Relaxed structures from a DFT study of Re on W's site at the 1/2⟨111⟩ 71° mixed dislocation in W (Im-3m)

They can include metastable forms and reference structures, such as a clean host or a free molecule. Learned potentials proposed many of the starting structures, and made any amorphous part.

The defect in the dipole's cell (ReW608), relaxed in PBEsol with the first 414 atoms held:
609
Lattice="37.532 0 -0.4553 1.2473 31.2353 0.4388 0 0 8.1959" pbc="T T T"
W 36.922 8.81 -0.157
W 33.022 10.916 -0.154
W 36.726 13.341 -0.213
W 25.342 1.913 -0.13
W 33.29 2.059 -0.055
W 29.279 4.149 -0.1
W 21.42 4.219 -0.142
W 37.208 4.397 -0.07
W 25.363 6.362 -0.116
W 33.159 6.452 -0.11
W 17.566 6.561 -0.118
W 29.231 8.595 -0.12
W 21.526 8.669 -0.101
W 25.385 10.83 -0.106
W 17.797 11.057 -0.054
W 21.614 13.177 -0.065
W 37.399 0.061 0.01
W 13.908 8.953 -0.039
W 6.756 9.249 0.12
W 10.371 11.446 0.058
W 6.653 13.708 0.131
W 2.994 11.273 0.212
W 22.564 31.059 0.244
W 3.523 6.744 0.343
W 3.838 2.419 0.469
W 7.911 0.322 0.568
W 7.907 4.784 0.565
W 15.943 0.062 0.672
W 20.04 2.066 0.737
W 11.978 2.424 0.666
W 35.546 11.012 0.735
W 27.98 1.911 0.811
W 24.043 4.155 0.781
W 31.907 4.207 0.823
W 16.131 4.413 0.751
W 27.957 6.356 0.797
W 20.171 6.474 0.792
W 35.771 6.537 0.798
W 12.288 6.76 0.789
W 24.091 8.611 0.802
W 31.803 8.641 0.783
W 16.423 8.842 0.838
W 27.934 10.818 0.79
W 20.313 10.959 0.836
W 35.968 2.169 0.872
W 12.826 11.303 0.92
W 16.62 13.393 0.892
W 16.709 17.959 0.935
W 9.076 9.259 1.008
W 9.16 13.718 0.997
W 12.926 15.843 0.955
W 9.161 18.182 1.005
W 5.337 20.39 1.029
W 12.977 20.359 0.983
W 16.852 22.491 0.982
W 9.16 22.655 1.008
W 13.052 24.835 1.013
W 5.264 24.85 1.003
W 17.036 26.93 1.043
W 9.16 27.111 1.008
W 5.193 29.272 0.968
W 13.122 29.267 1.047
W 5.451 11.428 1.072
W 1.678 13.475 1.123
W 5.385 15.907 1.051
W 1.912 8.925 1.174
W 2.36 4.516 1.311
W 6.277 6.861 1.318
W 2.561 0.18 1.399
W 6.558 2.53 1.437
W 10.575 0.283 1.526
W 14.682 2.297 1.61
W 10.719 4.663 1.593
W 22.698 1.971 1.667
W 30.627 1.967 1.747
W 26.66 4.128 1.707
W 18.784 4.309 1.671
W 34.549 4.293 1.742
W 22.768 6.404 1.702
W 30.556 6.389 1.712
W 14.949 6.658 1.708
W 26.66 8.584 1.707
W 18.968 8.748 1.732
W 34.368 8.715 1.682
W 30.483 10.849 1.685
W 22.843 10.88 1.731
W 11.452 9.096 1.848
W 15.3 11.17 1.795
W 19.111 13.28 1.779
W 15.421 15.735 1.838
W 7.911 11.514 1.931
W 11.654 13.638 1.864
W 7.902 15.95 1.929
W 11.69 18.141 1.892
W 15.507 20.279 1.878
W 7.886 20.421 1.924
W 4.017 22.598 1.932
W 11.729 22.629 1.912
W 15.649 24.765 1.923
W 7.863 24.883 1.917
W 3.912 27.032 1.891
W 11.777 27.084 1.933
W 7.839 29.327 1.903
W 4.376 9.074 2.019
W 4.16 13.613 1.998
W 4.102 18.114 1.963
W 15.78 29.173 1.978
W 19.877 31.177 2.043
W 0.517 11.131 2.072
W 0.861 6.637 2.158
W 35.952 31.177 2.249
W 5.245 0.282 2.342
W 1.129 2.289 2.257
W 5.096 4.655 2.27
W 9.261 2.533 2.429
W 13.256 0.18 2.469
W 17.369 2.176 2.541
W 9.531 6.867 2.54
W 36.726 13.341 2.519
W 25.342 1.913 2.602
W 29.279 4.149 2.632
W 21.42 4.219 2.59
W 13.451 4.529 2.555
W 25.363 6.362 2.616
W 33.159 6.452 2.622
W 17.566 6.561 2.614
W 29.231 8.595 2.612
W 21.526 8.669 2.631
W 36.922 8.81 2.575
W 25.385 10.83 2.626
W 33.022 10.916 2.578
W 37.399 0.061 2.742
W 33.29 2.059 2.677
W 37.208 4.397 2.662
W 13.908 8.953 2.693
W 17.797 11.057 2.678
W 21.614 13.177 2.667
W 14.137 13.515 2.74
W 17.91 15.619 2.723
W 10.371 11.446 2.79
W 10.42 15.925 2.807
W 14.206 18.062 2.78
W 6.628 18.173 2.849
W 18.023 20.182 2.768
W 10.435 20.409 2.82
W 6.588 22.644 2.835
W 14.294 22.57 2.815
W 18.254 24.677 2.832
W 2.66 24.786 2.824
W 10.456 24.877 2.831
W 6.541 27.09 2.815
W 2.529 29.18 2.769
W 10.478 29.326 2.844
W 6.756 9.249 2.852
W 2.994 11.273 2.944
W 6.653 13.708 2.863
W 2.88 15.809 2.904
W 2.798 20.323 2.869
W 14.401 27.02 2.856
W 18.451 29.062 2.905
W 22.564 31.059 2.976
W 3.523 6.744 3.075
W 3.838 2.419 3.201
W 7.911 0.322 3.3
W 7.907 4.784 3.297
W 15.943 0.062 3.404
W 11.978 2.424 3.398
W 27.98 1.911 3.543
W 20.04 2.066 3.469
W 24.043 4.155 3.513
W 16.131 4.413 3.483
W 27.957 6.356 3.529
W 20.171 6.474 3.524
W 35.771 6.537 3.53
W 12.288 6.76 3.521
W 24.091 8.611 3.534
W 31.803 8.641 3.515
W 27.934 10.818 3.522
W 35.546 11.012 3.467
W 35.968 2.169 3.604
W 31.907 4.207 3.555
W 16.423 8.842 3.57
W 20.313 10.959 3.568
W 16.62 13.393 3.624
W 9.076 9.259 3.741
W 12.826 11.303 3.652
W 9.16 13.718 3.729
W 12.926 15.843 3.687
W 16.709 17.959 3.667
W 9.161 18.182 3.737
W 12.977 20.359 3.715
W 16.852 22.491 3.714
W 9.16 22.655 3.74
W 13.052 24.835 3.745
W 5.264 24.85 3.735
W 9.16 27.111 3.74
W 5.193 29.272 3.7
W 5.451 11.428 3.804
W 5.385 15.907 3.783
W 5.337 20.39 3.761
W 17.036 26.93 3.775
W 13.122 29.267 3.779
W 1.912 8.925 3.906
W 1.678 13.475 3.855
W 2.36 4.516 4.043
W 6.277 6.861 4.05
W 2.561 0.18 4.131
W 6.558 2.53 4.169
W 10.576 0.283 4.258
W 14.682 2.297 4.342
W 10.719 4.663 4.325
W 22.698 1.971 4.399
W 26.66 4.128 4.439
W 18.784 4.309 4.403
W 22.768 6.404 4.434
W 30.556 6.389 4.444
W 14.949 6.658 4.44
W 26.66 8.584 4.439
W 34.368 8.715 4.414
W 30.483 10.849 4.417
W 30.627 1.967 4.479
W 34.549 4.293 4.474
W 18.968 8.748 4.464
W 22.843 10.88 4.463
W 15.3 11.17 4.526
W 19.111 13.28 4.511
W 11.452 9.096 4.58
W 11.655 13.638 4.596
W 15.421 15.735 4.57
W 11.69 18.141 4.624
W 15.507 20.279 4.61
W 11.729 22.629 4.644
W 7.863 24.883 4.649
W 3.912 27.032 4.623
W 7.839 29.327 4.635
W 7.911 11.514 4.663
W 4.16 13.613 4.73
W 7.902 15.95 4.661
W 4.102 18.114 4.695
W 7.886 20.421 4.656
W 4.017 22.598 4.664
W 15.649 24.765 4.655
W 11.777 27.084 4.665
W 15.78 29.173 4.71
W 4.376 9.074 4.751
W 0.517 11.131 4.804
W 19.877 31.177 4.775
W 0.861 6.637 4.89
W 1.129 2.289 4.989
W 5.096 4.655 5.002
W 35.952 31.177 4.981
W 5.245 0.282 5.074
W 13.256 0.18 5.201
W 9.261 2.533 5.161
W 25.342 1.913 5.334
W 17.369 2.176 5.273
W 21.42 4.219 5.322
W 13.451 4.529 5.287
W 25.363 6.362 5.348
W 17.566 6.561 5.346
W 9.53 6.866 5.272
W 29.231 8.595 5.344
W 36.922 8.81 5.307
W 33.022 10.916 5.31
W 36.726 13.341 5.251
W 33.29 2.059 5.409
W 29.279 4.149 5.364
W 37.207 4.397 5.394
W 33.159 6.452 5.354
W 21.526 8.669 5.363
W 13.908 8.953 5.425
W 25.385 10.83 5.358
W 17.797 11.057 5.41
W 21.614 13.177 5.399
W 37.399 0.061 5.474
W 10.371 11.446 5.522
W 14.137 13.515 5.472
W 17.91 15.619 5.455
W 10.42 15.925 5.539
W 14.206 18.062 5.511
W 18.023 20.182 5.5
W 14.294 22.57 5.547
W 6.541 27.09 5.547
W 2.529 29.18 5.501
W 6.756 9.249 5.584
W 6.653 13.708 5.595
W 2.88 15.809 5.636
W 6.628 18.173 5.581
W 2.798 20.323 5.601
W 10.435 20.409 5.552
W 6.588 22.644 5.567
W 18.254 24.677 5.564
W 2.66 24.786 5.556
W 10.456 24.877 5.563
W 14.401 27.02 5.588
W 18.451 29.062 5.637
W 10.478 29.326 5.576
W 2.994 11.273 5.676
W 22.564 31.059 5.708
W 3.523 6.744 5.807
W 3.838 2.419 5.933
W 7.911 0.322 6.032
W 7.907 4.784 6.029
W 15.943 0.062 6.136
W 11.978 2.424 6.13
W 20.04 2.066 6.201
W 24.043 4.155 6.245
W 16.131 4.413 6.215
W 31.803 8.641 6.246
W 35.546 11.012 6.199
W 27.98 1.911 6.275
W 35.968 2.169 6.336
W 31.907 4.207 6.287
W 27.957 6.356 6.261
W 20.171 6.474 6.256
W 35.771 6.537 6.262
W 12.288 6.76 6.253
W 24.091 8.611 6.266
W 16.423 8.842 6.302
W 27.934 10.818 6.254
W 20.313 10.959 6.3
W 12.826 11.303 6.384
W 16.62 13.393 6.356
W 12.926 15.843 6.419
W 16.709 17.959 6.399
W 12.977 20.359 6.447
W 16.852 22.491 6.446
W 5.193 29.272 6.432
W 9.076 9.26 6.472
W 5.451 11.428 6.536
W 9.16 13.718 6.46
W 5.385 15.907 6.515
W 9.161 18.182 6.469
W 5.337 20.39 6.493
W 9.16 22.655 6.472
W 13.052 24.835 6.477
W 5.264 24.85 6.467
W 17.036 26.93 6.507
W 9.16 27.111 6.472
W 13.122 29.267 6.511
W 1.912 8.925 6.638
W 1.678 13.475 6.587
W 2.36 4.516 6.775
W 6.277 6.861 6.782
W 2.561 0.18 6.863
W 6.558 2.53 6.901
W 10.575 0.283 6.99
W 22.698 1.971 7.132
W 14.682 2.297 7.074
W 18.784 4.309 7.135
W 10.719 4.663 7.057
W 34.368 8.715 7.146
W 30.483 10.849 7.149
W 30.627 1.967 7.211
W 26.66 4.128 7.171
W 34.549 4.293 7.206
W 22.768 6.404 7.166
W 30.556 6.389 7.176
W 14.949 6.658 7.172
W 26.66 8.584 7.171
W 18.968 8.748 7.196
W 22.843 10.88 7.195
W 19.111 13.28 7.243
W 11.452 9.096 7.312
W 15.3 11.17 7.259
W 11.654 13.638 7.328
W 15.421 15.735 7.302
W 15.507 20.279 7.342
W 7.911 11.514 7.395
W 7.902 15.95 7.393
W 4.102 18.114 7.427
W 11.69 18.141 7.356
W 7.886 20.421 7.388
W 4.017 22.598 7.396
W 11.729 22.629 7.376
W 15.649 24.765 7.387
W 7.863 24.883 7.381
W 3.912 27.032 7.355
W 11.777 27.084 7.397
W 15.78 29.173 7.442
W 7.839 29.327 7.367
W 4.376 9.074 7.483
W 0.517 11.131 7.536
W 4.16 13.613 7.462
W 19.877 31.177 7.507
W 0.861 6.637 7.622
W 1.129 2.289 7.721
W 5.096 4.655 7.734
W 35.952 31.177 7.713
W 5.245 0.282 7.806
W 13.256 0.18 7.933
W 9.261 2.532 7.893
W 17.369 2.176 8.005
W 13.451 4.529 8.019
W 9.531 6.866 8.004
W 14.137 13.515 8.204
W 17.91 15.619 8.187
W 14.206 18.062 8.244
W 18.023 20.182 8.232
W 2.529 29.18 8.234
W 10.42 15.925 8.271
W 6.628 18.173 8.313
W 2.798 20.323 8.333
W 10.435 20.409 8.284
W 6.588 22.644 8.299
W 14.294 22.57 8.279
W 18.254 24.677 8.296
W 2.66 24.786 8.288
W 10.456 24.877 8.295
W 14.401 27.02 8.32
W 6.541 27.09 8.279
W 10.478 29.326 8.308
W 2.88 15.809 8.368
W 18.451 29.062 8.369
W 29.191 13.066 -0.135
W 26.264 24.379 0.17
W 22.367 26.711 0.158
W 26.558 28.707 0.283
W 30.711 26.572 0.438
W 30.573 30.955 0.371
W 34.688 28.948 0.457
W 35.305 20.107 0.644
W 34.956 24.602 0.556
W 35.433 15.553 0.689
W 31.662 17.626 0.715
W 31.444 22.164 0.698
W 24.13 13.099 0.822
W 31.718 13.124 0.751
W 27.918 15.289 0.786
W 27.914 19.725 0.786
W 20.4 15.505 0.876
W 24.168 17.605 0.85
W 20.523 20.07 0.92
W 24.378 22.148 0.866
W 1.451 22.524 1.033
W 20.87 24.581 1.006
W 1.27 26.945 0.972
W 1.591 18.018 1.079
W 25.095 26.579 1.118
W 21.137 28.943 1.104
W 25.245 30.957 1.187
W 29.258 28.705 1.274
W 33.257 31.058 1.316
W 29.526 24.357 1.381
W 33.453 26.719 1.401
W 37.382 29.07 1.387
W 37.806 20.227 1.524
W 33.909 22.314 1.543
W 37.58 24.701 1.461
W 34.23 13.22 1.636
W 37.921 15.684 1.57
W 34.143 17.762 1.591
W 30.374 19.807 1.643
W 26.659 13.057 1.71
W 30.436 15.331 1.663
W 26.66 17.521 1.719
W 26.759 21.986 1.696
W 22.894 15.397 1.759
W 19.202 17.847 1.822
W 22.999 19.939 1.794
W 19.399 22.396 1.876
W 23.527 24.48 1.925
W 19.688 26.826 1.963
W 23.84 28.816 2.047
W 27.908 26.45 2.144
W 27.909 30.915 2.145
W 31.977 28.816 2.243
W 36.141 26.841 2.329
W 36.429 22.429 2.417
W 32.29 24.492 2.37
W 32.941 15.429 2.542
W 36.628 17.897 2.472
W 32.827 19.965 2.503
W 29.191 13.065 2.597
W 25.4 15.316 2.64
W 29.167 17.531 2.583
W 29.074 21.979 2.586
W 21.686 17.727 2.706
W 25.456 19.8 2.655
W 21.916 22.287 2.754
W 26.281 24.37 2.898
W 22.367 26.711 2.891
W 26.558 28.706 3.014
W 30.573 30.955 3.103
W 30.713 26.575 3.171
W 34.687 28.948 3.188
W 34.956 24.602 3.288
W 35.432 15.554 3.422
W 31.661 17.626 3.448
W 35.304 20.107 3.376
W 31.445 22.16 3.43
W 31.718 13.125 3.483
W 27.918 15.29 3.519
W 27.914 19.727 3.516
W 24.13 13.099 3.554
W 20.4 15.505 3.608
W 24.168 17.605 3.583
W 24.377 22.147 3.597
W 20.523 20.071 3.652
W 20.87 24.581 3.738
W 1.27 26.945 3.704
W 1.591 18.018 3.811
W 1.452 22.524 3.765
W 25.098 26.577 3.849
W 21.137 28.943 3.836
W 25.245 30.956 3.919
W 29.259 28.705 4.007
W 33.257 31.057 4.047
W 29.53 24.369 4.122
W 33.454 26.719 4.134
W 37.382 29.07 4.119
W 37.579 24.701 4.193
W 37.921 15.684 4.301
W 34.144 17.762 4.323
W 37.806 20.227 4.256
W 33.906 22.313 4.276
W 26.659 13.058 4.441
W 34.23 13.22 4.367
W 30.436 15.33 4.394
W 30.372 19.808 4.377
W 26.756 21.984 4.436
W 22.895 15.398 4.491
W 26.662 17.525 4.451
W 22.999 19.94 4.526
W 19.202 17.847 4.554
W 19.4 22.397 4.608
W 23.529 24.479 4.656
W 19.688 26.826 4.695
W 23.84 28.816 4.779
W 27.907 26.453 4.875
W 27.909 30.916 4.877
W 31.976 28.815 4.976
W 36.43 22.429 5.149
W 32.289 24.492 5.103
W 36.142 26.841 5.061
W 36.627 17.897 5.204
W 32.826 19.964 5.237
W 29.191 13.065 5.329
W 32.94 15.429 5.274
W 29.169 17.533 5.318
W 29.074 21.981 5.327
W 25.4 15.316 5.372
W 21.686 17.726 5.438
W 25.455 19.802 5.39
W 21.919 22.288 5.486
W 26.281 24.373 5.632
W 22.367 26.711 5.622
W 26.558 28.706 5.746
W 30.573 30.955 5.835
W 30.714 26.575 5.906
W 34.688 28.948 5.92
W 34.955 24.602 6.02
W 35.304 20.107 6.108
W 31.718 13.124 6.215
W 27.918 15.29 6.25
W 35.433 15.553 6.153
W 31.665 17.621 6.18
W 31.446 22.161 6.168
W 24.13 13.099 6.286
W 20.4 15.505 6.34
W 24.168 17.605 6.315
W 27.911 19.725 6.25
W 24.383 22.149 6.333
W 20.523 20.071 6.383
W 1.27 26.945 6.436
W 1.591 18.018 6.543
W 1.451 22.524 6.497
W 20.87 24.581 6.469
W 25.097 26.579 6.58
W 21.137 28.943 6.568
W 29.259 28.706 6.739
W 25.245 30.957 6.651
W 33.256 31.057 6.779
W 29.51 24.358 6.858
W 37.579 24.702 6.925
W 33.454 26.719 6.866
W 37.382 29.07 6.851
W 37.921 15.684 7.034
W 37.806 20.227 6.988
W 33.908 22.313 7.007
W 34.229 13.221 7.099
W 30.435 15.33 7.127
W 34.144 17.763 7.056
W 30.37 19.813 7.109
W 26.659 13.057 7.173
W 22.895 15.398 7.223
W 26.662 17.524 7.184
W 26.776 22 7.176
W 19.202 17.847 7.286
W 22.999 19.94 7.258
W 19.4 22.396 7.34
W 23.527 24.481 7.387
W 19.688 26.826 7.426
W 23.84 28.816 7.511
W 27.906 26.448 7.608
W 27.909 30.916 7.609
W 31.978 28.817 7.708
W 32.288 24.49 7.835
W 36.141 26.841 7.793
W 36.628 17.897 7.936
W 36.43 22.429 7.881
W 32.941 15.427 8.006
W 29.168 17.531 8.047
W 32.827 19.965 7.969
W 25.4 15.315 8.104
W 25.457 19.803 8.119
Re 29.085 21.956 8.053
W 21.686 17.727 8.17
W 21.916 22.288 8.217
